Calculated properties

Formula	Symmetry	Theory	Remark	Result
Tl5AtCl4	C2/m	r2SCAN+rVV10	-	V/N 33.5 A^3/atom
TiGeSi	Cmcm	r2SCAN meta-GGA	-	ε″ (interband, 0.5 eV) 39; ε″ (interband, 0.75 eV) 27; ε″ (interband, 1 eV) 25; ε″ (interband, 1.25 eV) 24; ε″ (interband, 1.5 eV) 24; ε″ (interband, 2 eV) 24
ZrPdIn₅	P4/mmm, #123	r2SCAN meta-GGA	-	bulk modulus 84 GPa
SrMgAu₂Zn	I4̄m2, #119	r2SCAN meta-GGA	-	second-order elastic constant C11 77.4 GPa; second-order elastic constant C12 51.9 GPa; second-order elastic constant C13 55.2 GPa; second-order elastic constant C33 98.8 GPa; second-order elastic constant C44 25.3 GPa; second-order elastic constant C66 18.7 GPa
YTa₂Al₄	I4/mmm, #139	r2SCAN meta-GGA	-	formation energy from the elements -0.43 eV atom⁻¹
TiAgAu₄	Pmmm, #47	r2SCAN meta-GGA	-	plasma frequency ωp 4.83 eV; √⟨v_F²⟩ 5.57 ×10⁵ m/s; interconnect figure of merit ρλ 12.6 ×10⁻¹⁶ Ω m²; lowest plasma frequency ωp 4.42 eV; maximum plasma frequency 5.54 eV; ρλ product along the best axis 9.57 ×10⁻¹⁶ Ω m²
Y₃Pt₂Sn₃	Cmcm, #63	r2SCAN meta-GGA	-	plasma frequency ωp 2.69 eV; √⟨v_F²⟩ 4.77 ×10⁵ m/s; interconnect figure of merit ρλ 35.2 ×10⁻¹⁶ Ω m²; lowest plasma frequency ωp 2.09 eV; maximum plasma frequency 3.25 eV; ρλ product along the best axis 26.5 ×10⁻¹⁶ Ω m²
FeCoPd₂	Cm, #8	r2SCAN meta-GGA	-	plasma frequency ωp 5.91 eV; √⟨v_F²⟩ 6.03 ×10⁵ m/s; interconnect figure of merit ρλ 11.0 ×10⁻¹⁶ Ω m²; lowest plasma frequency ωp 5.44 eV; maximum plasma frequency 6.42 eV; ρλ product along the best axis 8.19 ×10⁻¹⁶ Ω m²
YRhAs	P6̄2m, #189	r2SCAN meta-GGA	-	plasma frequency ωp 2.83 eV; √⟨v_F²⟩ 3.01 ×10⁵ m/s; interconnect figure of merit ρλ 20.0 ×10⁻¹⁶ Ω m²; lowest plasma frequency ωp 2.26 eV; maximum plasma frequency 3.71 eV; ρλ product along the best axis 13.3 ×10⁻¹⁶ Ω m²
ordered Zr₀.₂Ti₀.₈	I4/m, #87	r2SCAN meta-GGA	-	reflectance at 450 nm 52 %; reflectance at 550 nm 54 %; reflectance at 633 nm 57 %; reflectance at 650 nm 58 %
Rb₂NiMnBr₆	Fm3̄m, #225	r2SCAN+U+rVV10	-	convex hull distance ΔE_hull 36 meV per atom; crystallographic density Dx 4.47 g/cm³
C₄H₁₂F₃FeN₂O₄S	P1̄, #2	r2SCAN+rVV10 shifted to the HSE06 gap	-	static refractive index n(0) 1.60; electronic dielectric constant 2.56; n at 589 nm 1.62; long-wavelength Δn 0.026; birefringence Δn at 589 nm 0.033; reciprocal dispersive power 45
L12 Pt3Zn	Pm-3m	r2SCAN meta-GGA	-	elastic shear modulus 72.1 GPa; modulus of elasticity 196 GPa; Poisson coefficient 0.36; crystallographic density Dx 18.3 g/cm³; modulus of hydrostatic compression 236 GPa; universal anisotropic index 0.83
YAu₃Al₇	R3̄c, #167	r2SCAN meta-GGA	-	yttrium electric field gradient (Vzz) 1.69 ×10²¹ V/m²; Y quadrupolar asymmetry parameter ηQ 0.00
SrIrSb	C2/m, #12	r2SCAN+rVV10	-	CIE L* 73; redness (a*) 2; CIELAB b* (+ yellow, − blue) 4; CIE 1976 a,b chroma 5
Ca3Cu3Al8	C2/m	r2SCAN meta-GGA	-	calcium 3d density of states at the Fermi energy per eV per calcium atom 0.36; copper 3d density of states at the Fermi energy per eV per copper atom 0.084; aluminum 3p density of states at the Fermi energy per eV per aluminum atom 0.29
CaAu₂BiSb	P2₁/m, #11	r2SCAN+rVV10	-	Sb 5s PDOS per atom integrated over occupied states 1.8; barycentre of the filled part of the Sb 5s band referenced to the Fermi energy -10.00 eV; Sb 5p PDOS per atom integrated over occupied states 4.1; barycentre of the filled part of the Sb 5p band referenced to the Fermi energy -3.47 eV
ordered SiTe₁.₅S₀.₅	Cm, #8	r2SCAN+rVV10	elastically unstable	second-order elastic constant C46 1.1 GPa
C₁₂H₈MnN₂Se₃Sn	P1̄, #2	r2SCAN+rVV10 shifted to the HSE06 gap	-	theoretical offset of the absorption onset above the band gap 0.01 eV; photon energy hν at the 10 per micron onset of direct absorption 3.68 eV; absorption coefficient at 589 nm from direct transitions 0.00 per μm; ideal solar cell efficiency for a 0.5 μm thick absorber with direct absorption only 12.8 %
Ni₂CuGe₄	R3̄m, #166	r2SCAN meta-GGA	-	density of states at the Fermi energy 0.35 per eV per atom
Na2BaCoV2O8	P-3	r2SCAN+U shifted to the HSE06 gap	-	n(E ⊥ c) at 589 nm 2.03; nc(589 nm) 2.06
Sr2Au7Ga	P-4m2	r2SCAN meta-GGA	-	ε″ (interband, 0.5 eV) 90; ε″ (interband, 0.75 eV) 64; ε″ (interband, 1 eV) 33; ε″ (interband, 1.25 eV) 21; ε″ (interband, 1.5 eV) 14; ε″ (interband, 2 eV) 9.0
SrGaGe3	P21/m	r2SCAN meta-GGA	-	real dielectric function ε1(633 nm) 9.5; imaginary permittivity ε″ at 633 nm 17
Fe₃Co₄Ge₂	P3̄m1, #164	r2SCAN meta-GGA	-	density of states at the Fermi energy 0.53 per eV per atom